Formula; Case; Functional; Remark; Result
Zn_6 on bare β-Mo2N-type tetragonal W2N(001); most stable isomer not lying flat on the surface; DFT (PBEsol); the surface is metastable, as it has a lower form; "shortest Zn-Zn bond length in the cluster 2.50 angstrom; d_min to surface N 2.16 angstrom; Q_Bader of the cluster -0.31 e; μ_spin(cluster), Hirshfeld 0.0 Bohr magnetons; adhesion energy from a single-point free-cluster reference at the supported geometry (positive if bound) 9.70 eV"
a 2-atom Zn cluster on Cu(111); lowest heaped or upright form; r²SCAN+rVV10; -; "shortest Zn-Zn bond length in the cluster 2.50 angstrom; d_min to surface Cu 2.41 angstrom; Q_Bader of the cluster 0.30 e; μ_spin(cluster), Hirshfeld 0.0 Bohr magnetons; adhesion energy from a single-point free-cluster reference at the supported geometry (positive if bound) 2.16 eV"
cluster of 4 Zn atoms on the bare ZrN(100) surface; most stable isomer not lying flat on the surface; r²SCAN+rVV10; the program warned about an electronic state; "shortest Zn-Zn bond length in the cluster 2.41 angstrom; d_min to surface N 2.19 angstrom; Q_Bader of the cluster -0.83 e; μ_spin(cluster), Hirshfeld 0.0 Bohr magnetons; adhesion energy from a single-point free-cluster reference at the supported geometry (positive if bound) 3.13 eV"